- Ag2CsF7 (space group C2/c): r²SCAN electron density of states mass 13 m_e, effective density of conduction states at 300 K 1.2e+21 per cm³, distance to the next conduction band 0.00 eV, hole mass 7.6 m_e, hole density of states mass 7.7 m_e, effective density of valence states at 300 K 5.4e+20 per cm³
- C9H8Br2O3 (space group P2_1): r2SCAN+rVV10 electron density of states mass 4.5 m_e, effective density of conduction states at 300 K 2.4e+20 per cm³, distance to the next conduction band 0.42 eV, hole mass 4.2 m_e, hole density of states mass 4.2 m_e, effective density of valence states at 300 K 2.2e+20 per cm³
- Cs2I4O11 (space group P2_1/c): r²SCAN electron density of states mass 5.9 m_e, effective density of conduction states at 300 K 3.6e+20 per cm³, distance to the next conduction band 0.00 eV, hole mass 2.5 m_e, hole density of states mass 2.7 m_e, effective density of valence states at 300 K 1.1e+20 per cm³
- AgF8Li2Ru (space group Cmmm): r²SCAN electron density of states mass 4.2 m_e, effective density of conduction states at 300 K 2.1e+20 per cm³, distance to the next conduction band of its spin 0.40 eV, hole mass 1.1 m_e, hole density of states mass 7.4 m_e, effective density of valence states at 300 K 5e+20 per cm³
- C11H18N2Sn (space group P-1): r2SCAN+rVV10 electron density of states mass 4.9 m_e, effective density of conduction states at 300 K 2.7e+20 per cm³, distance to the next conduction band 0.02 eV, hole mass 7.6 m_e, hole density of states mass 11 m_e, effective density of valence states at 300 K 8.7e+20 per cm³
- BiNb3O24P6 (space group R3): r²SCAN electron density of states mass 8.9 m_e, effective density of conduction states at 300 K 6.7e+20 per cm³, distance to the next conduction band 0.00 eV, hole mass 20 m_e, hole density of states mass 14 m_e, effective density of valence states at 300 K 1.3e+21 per cm³
- Na2O13P2V3 (space group Pccn): r2SCAN+U electron density of states mass 6.4 m_e, effective density of conduction states at 300 K 4.1e+20 per cm³, distance to the next conduction band of its spin 0.00 eV, distance to the conduction bottom of the other spin 0.28 eV, hole mass 34 m_e, hole density of states mass 14 m_e
- Li2CrTi2S6 (space group C2/m): r²SCAN electron density of states mass 3.1 m_e, effective density of conduction states at 300 K 1.4e+20 per cm³, distance to the next conduction band of its spin 0.15 eV, hole mass 1.9 m_e, hole density of states mass 7.3 m_e, effective density of valence states at 300 K 4.9e+20 per cm³
- Fr3KSe2 (space group P-4m2): r2SCAN+rVV10 electron density of states mass 0.29 m_e, effective density of conduction states at 300 K 4e+18 per cm³, distance to the next conduction band 1.08 eV, hole mass 2.1 m_e, hole density of states mass 2.0 m_e, effective density of valence states at 300 K 6.8e+19 per cm³
- F6Rb2Zr (space group P-3m1): r²SCAN electron density of states mass 6.3 m_e, effective density of conduction states at 300 K 4e+20 per cm³, distance to the next conduction band 0.04 eV, hole mass 14 m_e, hole density of states mass 29 m_e, effective density of valence states at 300 K 4e+21 per cm³
- K2N2Si (space group Ibam): r²SCAN electron density of states mass 0.41 m_e, effective density of conduction states at 300 K 6.6e+18 per cm³, distance to the next conduction band 1.90 eV, hole mass 1.6 m_e, hole density of states mass 2.1 m_e, effective density of valence states at 300 K 7.5e+19 per cm³
- C18H16Br2N4 (space group P21/c): r2SCAN+rVV10 electron density of states mass 4.2 m_e, effective density of conduction states at 300 K 2.1e+20 per cm³, distance to the next conduction band 0.00 eV, hole mass 4.0 m_e, hole density of states mass 3.7 m_e, effective density of valence states at 300 K 1.8e+20 per cm³
- CuF5Sr (space group C2/c): r²SCAN electron density of states mass 9.3 m_e, effective density of conduction states at 300 K 7.1e+20 per cm³, distance to the next conduction band of its spin 0.00 eV, hole mass 9.5 m_e, hole density of states mass 14 m_e, effective density of valence states at 300 K 1.3e+21 per cm³
- Bi2OS2 (space group Cmc21): r²SCAN electron density of states mass 0.88 m_e, effective density of conduction states at 300 K 2.1e+19 per cm³, distance to the next conduction band 0.16 eV, hole mass 0.68 m_e, hole density of states mass 1.1 m_e, effective density of valence states at 300 K 2.7e+19 per cm³
- I3RbTi (space group C2/m): r2SCAN+U+rVV10 electron density of states mass 13 m_e, effective density of conduction states at 300 K 1.1e+21 per cm³, distance to the next conduction band of its spin 0.02 eV, hole mass 6.3 m_e, hole density of states mass 4.9 m_e, effective density of valence states at 300 K 2.7e+20 per cm³
- Ga10O20PdSr3 (space group C2/m): r²SCAN electron density of states mass 21 m_e, effective density of conduction states at 300 K 2.4e+21 per cm³, distance to the next conduction band 0.21 eV, hole mass 3.9 m_e, hole density of states mass 6.4 m_e, effective density of valence states at 300 K 4e+20 per cm³
- KNaCuSi4O10 (space group P-1): r²SCAN electron density of states mass 7.5 m_e, effective density of conduction states at 300 K 5.1e+20 per cm³, distance to the next conduction band of its spin 0.00 eV, distance to the conduction bottom of the other spin 1.96 eV, hole mass 15 m_e, hole density of states mass 7.5 m_e
- O9Sr3Ta2Zn (space group P-3m1): r²SCAN electron density of states mass 0.88 m_e, effective density of conduction states at 300 K 2.1e+19 per cm³, distance to the next conduction band 0.14 eV, hole mass 0.98 m_e, hole density of states mass 8.2 m_e, effective density of valence states at 300 K 5.9e+20 per cm³
- Rb2CoF6 (space group Fm-3m): r2SCAN+U electron density of states mass 23 m_e, effective density of conduction states at 300 K 2.7e+21 per cm³, distance to the next conduction band of its spin 1.07 eV, distance to the conduction bottom of the other spin 0.40 eV, hole mass 35 m_e, hole density of states mass 25 m_e
- CsTlGeS3 (space group P-1): r2SCAN+rVV10 electron density of states mass 1.7 m_e, effective density of conduction states at 300 K 5.6e+19 per cm³, distance to the next conduction band 0.85 eV, hole mass 1.4 m_e, hole density of states mass 1.5 m_e, effective density of valence states at 300 K 4.5e+19 per cm³
- F7LaPd (space group P2_1/c): r²SCAN electron density of states mass 17 m_e, effective density of conduction states at 300 K 1.8e+21 per cm³, distance to the next conduction band 0.00 eV, hole mass 7.5 m_e, hole density of states mass 13 m_e, effective density of valence states at 300 K 1.2e+21 per cm³
- C7H4CuN4O3 (space group P-1): r2SCAN+rVV10 electron density of states mass 15 m_e, effective density of conduction states at 300 K 1.4e+21 per cm³, distance to the next conduction band of its spin 0.00 eV, distance to the conduction bottom of the other spin 2.29 eV, hole mass 4.8 m_e, hole density of states mass 3.1 m_e
- Ir2O6Ra (space group P-31m): r²SCAN electron density of states mass 1.7 m_e, effective density of conduction states at 300 K 5.7e+19 per cm³, distance to the next conduction band of its spin 0.00 eV, hole mass 4.9 m_e, hole density of states mass 7.9 m_e, effective density of valence states at 300 K 5.6e+20 per cm³
- GeO8S2 (space group C2/c): r2SCAN+rVV10 electron density of states mass 1.1 m_e, effective density of conduction states at 300 K 2.8e+19 per cm³, distance to the next conduction band 1.37 eV, hole mass 13 m_e, hole density of states mass 21 m_e, effective density of valence states at 300 K 2.4e+21 per cm³
- SrAcAl3O7 (space group Cmm2): r²SCAN electron density of states mass 0.42 m_e, effective density of conduction states at 300 K 6.7e+18 per cm³, distance to the next conduction band 1.38 eV, hole mass 5.6 m_e, hole density of states mass 6.4 m_e, effective density of valence states at 300 K 4.1e+20 per cm³
- HfLi4O6V (space group C2): r2SCAN+U electron density of states mass 13 m_e, effective density of conduction states at 300 K 1.1e+21 per cm³, distance to the next conduction band of its spin 0.04 eV, hole mass 35 m_e, hole density of states mass 23 m_e, effective density of valence states at 300 K 2.8e+21 per cm³
- InLiS4Zr (space group Imma): r²SCAN electron density of states mass 0.46 m_e, effective density of conduction states at 300 K 7.9e+18 per cm³, distance to the next conduction band 0.18 eV, hole mass 1.1 m_e, hole density of states mass 5.1 m_e, effective density of valence states at 300 K 2.9e+20 per cm³
- C6H9NO7S (space group P-1): r2SCAN+rVV10 electron density of states mass 11 m_e, effective density of conduction states at 300 K 8.6e+20 per cm³, distance to the next conduction band 0.05 eV, hole mass 11 m_e, hole density of states mass 10 m_e, effective density of valence states at 300 K 7.9e+20 per cm³
- Br6GaIn2Pu (space group R3): r2SCAN+rVV10 electron density of states mass 12 m_e, effective density of conduction states at 300 K 9.8e+20 per cm³, distance to the next conduction band of its spin 0.00 eV, distance to the conduction bottom of the other spin 1.47 eV, hole density of states mass 16 m_e, effective density of valence states at 300 K 1.6e+21 per cm³
- BaCd2K2Te4 (space group C2/m): r2SCAN+rVV10 electron density of states mass 0.24 m_e, effective density of conduction states at 300 K 2.9e+18 per cm³, distance to the next conduction band 0.19 eV, hole mass 0.79 m_e, hole density of states mass 1.9 m_e, effective density of valence states at 300 K 6.4e+19 per cm³
- K4O9Si3Sr (space group Ama2): r²SCAN electron density of states mass 0.48 m_e, effective density of conduction states at 300 K 8.3e+18 per cm³, distance to the next conduction band 1.20 eV, hole mass 44 m_e, hole density of states mass 21 m_e, effective density of valence states at 300 K 2.4e+21 per cm³
- CuLi2Se4Ta (space group P-42m): r2SCAN+rVV10 electron density of states mass 0.92 m_e, effective density of conduction states at 300 K 2.2e+19 per cm³, distance to the next conduction band 0.46 eV, hole mass 1.6 m_e, hole density of states mass 4.5 m_e, effective density of valence states at 300 K 2.4e+20 per cm³